We ran HSE06 on r²SCAN+rVV10 geometries on barium-doped Hf₀.₅Zr₀.₅O₂, monoclinic P21/c polymorph, 3.12% cation-site substitution, 1.56% of O sites vacant as compensation (in-plane cell vectors of the polar phase's (001) plane scaled by 0% biaxial strain, own orientation of lowest energy, one special quasi-random Zr₁₆Hf₁₅BaO₆₃ cell) (remark: not checked against measurements) and found that its HOMO offset relative to the polar Pca2_1 film, with levels aligned at the anions is 0.01 eV and its conduction-band-minimum shift from the polar Pca21 film's value, anion-aligned is 0.00 eV.

We ran HSE06 on r²SCAN+rVV10 geometries on antipolar orthorhombic (Pbca) HfO2 with N on 3.12% of the anion sites and compensating vacancies on 1.56% of the O sites (clamped to the polar phase's (111) plane at +2% biaxial strain, in its own lowest orientation, Hf32O61N2 cell) (remark: not checked against measurements) and found that its HOMO offset relative to the polar Pca2_1 film, with levels aligned at the anions is -0.02 eV and its conduction-band-minimum shift from the polar Pca21 film's value, anion-aligned is 0.04 eV.